trigonal BeAlF<sub>5</sub> (space group #150) | r2SCAN | electronic permittivity 1.79